Computed values

the gas-phase dissociative ionization e⁻ + TaCl4(OAc) → TaCl4 + OAc⁺ (rearranged) + 2 e⁻
functional: r²SCAN-D4//ωB97X-D3(BJ)
remark: not checked against measurements
thermochemical reaction threshold ΔE(0 K): 12.14 eV

surface step W(OH)* + H* → W* + H2O* on the W(110) surface
functional: RPBE//rev-vdW-DF2
remark: the saddle is only one stage's, and another may be higher; DFT didn't follow the whole path
energy barrier measured from the isolated adsorbed reactants: 1.84 eV

Si(100)-(2×1), with one Cl on each dimer atom, surface Cl atom (bonded to Al of the adsorbate; 2.6 Å above the adsorbate-free surface's top heavy atom) beside reacted AlMe3 (split into C2H6AlCl (with Cl from the slab, with no bond to the surface) and CH3 (on Si)), coverage 0.85 per nm²
functional: HSE06 ΔSCF on r²SCAN+rVV10 geometries
remark: its lab check passed, but had no case like this; other products may be lower
Cl 2p3/2 BE (vs. E_vac of the adsorbate-free surface, one-point calibration to experiment): 204.21 eV

HF-adsorbed AlN(10-10) (surface density 3.2 HF nm⁻², no preadsorbed species), surface unit cell of 0.93 nm²
functional: RPBE//r²SCAN+rVV10
change in vacuum level on surface modification, aligned to the potential in the slab interior: 1.24 eV

formation of Al(CH3)2 and HCl from Al(CH3)2Cl and a free H atom via gas-phase abstraction
functional: ωB97X-D3(BJ)
S(TS) − S(separated reactants) at 298 K and 1 bar on the doublet spin surface: -90.3 J/(mol K)
ZPE contribution to ΔH‡ relative to the separated reactants on the doublet surface: 12.3 kJ mol⁻¹

alpha-Al2O3, ruthenium interstitial defect, total magnetic moment 1 μB for q = +3 and 0 μB for q = +2, metastable configuration at q = +2
functional: HSE06
configuration-coordinate difference ΔQ between the q = +3 and q = +2 equilibrium geometries: 0.99 amu^½ Å
maximum atomic displacement between charge states +3 and +2: 0.07 Å

gaseous Hf(NMe2)2(OiPr)⁻, singlet, anion of: bis(dimethylamido)(isopropoxo)hafnium
functional: ωB97X-D3(BJ)
E_ZPE: 7.049 eV

amorphous Si3N4 with surface densities of 4.3 NH2 and 4.3 NH per nm², reaction [CH3O3S]* + HfCp(NMe2)3 → NMe2* + [CH3O3S]Hf(C5H5)(NMe2)2 (HfCp(NMe2)3 = (cyclopentadienyl)tris(dimethylamido)hafnium) at a full inhibitor layer of methanesulfonic acid (bound by MeSO3H + NH2* → CH3SO3* + NH3; 3.4 per nm²), less one molecule per cell,, 1.16 nm² surface unit cell
functional: ωB97M-V//r²SCAN+rVV10
remark: not checked against measurements; a higher saddle may lie on the way; an unconfirmed saddle; its edge-sharing tetrahedra may be unusually reactive; one patch of a glass that a learned potential made; the slab has a lower form
TS energy relative to separated reactants: 2.01 eV
transition-state energy relative to the adsorbed state: 3.13 eV

3C-SiC (F-43m), vacant silicon site, minimum-energy configuration at every charge state
functional: HSE06
remark: not checked against measurements
V_rel (q = -1, EF = VBM): 2.5 Å^3
relaxation volume ΔV_rel of the -1 charge state, Fermi energy at the conduction band edge: 2.9 Å^3
linear strain dependence of the formation energy under in-plane biaxial tension on (001), defect charge -1, Fermi level pinned at the valence band edge: -48 meV/%
slope of defect formation energy vs. tensile strain, uniaxial stress along [110], charge -1, Fermi level at the valence band edge: -25 meV/%

reaction MoF6(g) + 3 chd(g) → Mo(s) + 3 C6H6(g) + 6 HF(g), chd: 1,3-cyclohexadiene
functional: r²SCAN+rVV10//rev-vdW-DF2
remark: this method missed its lab check, putting depositions too far uphill
reaction energy (electronic): 1.15 eV
thermodynamic driving force as ΔG of reaction at 200 °C, each gas at 1 bar: -2.26 eV
thermodynamic driving force as ΔG of reaction at 300 °C, each gas at 1 bar: -2.92 eV
thermodynamic driving force as ΔG of reaction at 400 °C, each gas at 1 bar: -3.59 eV

TiI4 adsorbed on the Cl-precovered Si-terminated C54-TiSi2(111) surface (10.3 Cl/nm²), 1.36 nm² surface supercell
functional: optB88-vdW//rev-vdW-DF2
remark: the same calculation in rev-vdW-DF2 missed its lab check on clean surfaces; the surface itself rearranges; the layer rearranges into a lower form than its reference; it may split as it lands; the layer has a lower arrangement that the search missed; may include a further rebuilding of the surface
chemisorption or physisorption energy (negative if bound): -0.79 eV

alpha-quartz SiO2 (P3221), substitutional selenium impurity at the oxygen site, charge +1, spin 1/2, about C1 symmetry, nucleus: Si with 3 O at 1.58 to 1.59 Å and 1 Se at 2.28 Å, 2.28 Å from the atom with the most spin, mean of 2 alike
functional: r²SCAN on HSE06 geometries
atomic spin population (Voronoi partitioning): -0.003 electrons

amorphous Si42C10O64 cell representing H-free SiOC with 9 at.% C, reaction Si-O + H2O → Si-OH + H-O of one molecule with one Si-O bond, selected typical bond: 1.63 Å, target Si coordination: 3 O and 1 C, leaving O coordination: 2 Si, bond angle at that O: 139°, reported for the transition state
functional: r²SCAN+rVV10
remark: the glass is a bond-switching model; other bonds change too; the highest of 3 saddles
Si–O distance (attacked atom to leaving atom): 1.72 Å
distance between the attacked Si and the O of the molecule: 3.86 Å
separation between the incoming molecule's O and the transferred H: 2.11 Å
interatomic distance between the departing O and the migrating H: 1.00 Å

an isolated pair of neutral Cd and Re atoms, lowest electronic state found, classical scattering by the repulsive part of the potential, by centre-of-mass energy
functional: scalar-relativistic r²SCAN
remark: not checked against measurements
MTCS at 100 eV: 5.42 Å²
MTCS at 300 eV: 3.48 Å²
MTCS at 1000 eV: 2.03 Å²
MTCS at 3000 eV: 1.15 Å²

amorphous-phase ZrO2, reaction Zr-O + H2 → Zr-H + H-O of one molecule with one Zr-O bond, one scissile bond of 2.16 Å chosen for a low-energy product, 6 O around the attacked Zr, 3 Zr around the leaving O at 101° and 102° to the scissile bond
functional: PBE0-D3(BJ) on r²SCAN+rVV10 geometries
remark: a learned potential made the glass; the attacked bond doesn't fully break
computed gamma-point energy gap of the simulation cell at the TS geometry: 5.77 eV
computed supercell band gap at Γ in the product state: 5.42 eV

gas-phase reaction Al(C2H5)2I → Al(C2H5)(CH2)I + CH3
functional: a collision-limit estimate on PBE0-D3(BJ) with Lindemann falloff
remark: not checked against measurements
log k upper limit (base 10, k in s⁻¹) at 300 °C and 100 Pa N2: -11.8

a free-standing (001) film of 6 cation layers cut from polar orthorhombic (Pca21) Hf0.5Zr0.5O2, polar axis c, Hf and Zr in alternate planes, at -1.5% biaxial strain, bare, faces named by its polarization as cut
functional: r²SCAN+rVV10
remark: not checked against measurements; the film left that phase as it relaxed, and what it became depends on the search
excess normal force per unit width per face along the 4.96 Å cell edge (positive in tension): 1.87 N/m
surface excess stress per side of the slab, at right angles to the 4.96 Å cell axis (negative if compressive): 6.19 N/m
magnitude of the excess stress σxy per face (x along the 4.96 Å cell edge): 5.37 N/m

aqueous oxidation of the Si-Si bond of Si(OSiH3)2(SiH3)-SiH3 (a cluster model of silicon under its native oxide) by H2O2, 3 additional explicit water molecules, 1 M etchant, stepwise oxidation
functional: r²SCAN-D4/SMD//B3LYP-D4
remark: this method missed its lab check; the change with temperature is unreliable
log10 of the Eyring rate constant per bond (s⁻¹) at 80 °C and 1 M etchant: 2.4

InGaZnO4 with an amorphous structure, O atom (bonded to 2 Ga and 1 Zn; 2.88 Å from the defect) at an O vacancy (charge +2; the missing O was bonded to 3 In and 1 Ga; nearest metals In at 2.2 Å, Ga at 2.4 Å, In at 2.4 Å, In at 2.6 Å and Ga at 3.4 Å)
functional: r2SCAN
remark: not checked against measurements; a learned potential made the glass; without the cell's charged background, about 0.2 eV higher per unit of positive charge; with the core hole its sign may differ
initial-state O 1s binding energy relative to the average for oxygen in the defect-free film: 0.43 eV
initial-state O 1s core-level binding energy shift relative to the same atom in the defect-free structure: -0.08 eV

Mo2C (Pbcn), H_i migration
functional: r²SCAN+rVV10 on rescaled r²SCAN geometries
remark: not checked against measurements
migration energy Em along [001] excluding zero-point energy: 0.57 eV
activation energy for migration parallel to [001] including r2SCAN zero-point energy: 0.64 eV

cubic Y2O3 (Ia-3), Ta on Y's site, on the 24d site with 6 O neighbours at a mean 2.28 Å
functional: r2SCAN
Q_Bader(Ta), q = +2: 2.99 e
Q_Bader(Ta), q = 0: 2.03 e
Q_Bader(Ta), q = -1: 1.59 e

amorphous In-Zn oxide (In:Zn = 1:3), In atom (bonded to 6 O at 2.16 to 2.23 Å), defect-free, quenched sample 2
functional: HSE06 on r²SCAN geometries
remark: such values missed their lab check, which had only other elements; a learned potential made the glass
QCC C_Q for In-115: -121 MHz

an isolated pair of neutral Mg and Ca atoms, lowest electronic state found, spin-unrestricted
functional: scalar-relativistic LDA
remark: unlike r2SCAN's
N↑ − N↓ at 2.6 Å separation: 0.00
N↑ − N↓ at 2.8 Å separation: 0.00

bixbyite In2O3 (Ia-3), substitutional scandium impurity at the indium site, charge +1, spin 1/2, on the In site with 6 O at a mean 2.19 Å, about C1 symmetry, nucleus: In with 6 O at 2.13 to 2.30 Å, 4.87 Å from the atom with the most spin
functional: DD-PBE0 on HSE06 geometries
quadrupolar coupling constant CQ of ¹¹⁵In: -96.9 MHz
atomic spin population (Voronoi partitioning): 0.000 electrons

gas-phase MoCl5 + AlH3 ligand-exchange product complex before dissociation into MoHCl4 and AlH2Cl, spin doublet
functional: PBE0-D3(BJ)//ωB97X-D3(BJ) (ωB97X-V for some structures)
remark: not checked against measurements
ΔH(298 K) relative to separated reactants: -257.5 kJ mol⁻¹

single Zr atom on free-standing ML 1H-MoSe2 with one empty Se column
functional: RPBE on r²SCAN+rVV10 geometries
remark: not checked against measurements; leaving the opening costs more
out-of-plane migration barrier through the layer from the landing site: 2.45 eV

ion-pair production in the gas phase (e + CF3CH2CHF2 → CHF2⁺ + CF3CH2⁻ + e), parent molecule: 1,1,1,3,3-pentafluoropropane
functional: ωB97M-V//ωB97X-D3(BJ)
remark: not checked against measurements
thermochemical reaction threshold ΔE(0 K): 11.18 eV

hexagonal 2H-WSe2 (P63/mmc) with W sites 4.17% occupied by Nb (6.7×10²⁰ dopants/cm³), ordered uncharged dopants in a bulk layered crystal, r2SCAN+rVV10-optimized lattice of the undoped material, spin-orbit effects ignored
functional: LAK on r²SCAN+rVV10 geometries
remark: not checked against measurements
energy of the conduction valley at 0.25 of the way from K to H relative to the band edge (undoped host): 0.262 eV
change on doping in the energy of the conduction valley at 0.25 of the way from K to H relative to the band edge: 0.024 eV
depth of the valence valley at K below the valence band edge (undoped host): 0.222 eV
change on doping in the depth of the valence valley at K below the valence band edge: -0.033 eV

bond-breaking step that turns adsorbed SiCl2CH2CHCH2 into adsorbed SiClCH2CHCH2 plus chlorine adatom on Ni/Si-terminated NiSi(111)
functional: optB88-vdW//rev-vdW-DF2
remark: not checked against measurements; the surface itself rearranges
reaction energy with each species adsorbed separately: -0.50 eV

SiH4* + Cl* → SiH3* + HCl* on Rh(111) predosed to 4.0 Cl per nm², 1.01 nm² surface supercell
functional: harmonic transition-state theory on RPBE//rev-vdW-DF2
remark: an adsorbed state may be short-lived; it may split as it lands; the saddle has no imaginary mode on a rigid slab; a lower path, on which other bonds change too, may exist; DFT didn't follow the whole path
log10 of the forward rate constant in s⁻¹ at 200 °C, per site at unit coverages: 10.5
log10 of the forward rate constant in s⁻¹ at 300 °C, per site at unit coverages: 10.8
log10 of the forward rate constant in s⁻¹ at 400 °C, per site at unit coverages: 11.0

hydroxylated monoclinic HfO2(-111), with 2.3 terminal OH and 2.3 bridging OH per nm², surface O atom (bonded to 3 Hf, and to Si of the adsorbate; 1.3 Å below the adsorbate-free surface's top heavy atom) beside the adsorbed product of the step O-H* + Si(nPr)(OMe)3 → O-Si(nPr)(OMe)2* + MeOH, coverage 0.76 per nm²
functional: PBEsol ΔSCF on r²SCAN+rVV10 geometries
remark: its lab check passed, but had no case like this; the product may have lower forms
O 1s BE (vs. E_vac of the adsorbate-free surface, one-point calibration to experiment): 535.55 eV
binding energy offset of the oxygen 1s photoemission peak from the substrate's own peak: 0.20 eV

AuAl2 (Fm-3m)
functional: r2SCAN
clamped-ion B under isotropic strain: 119 GPa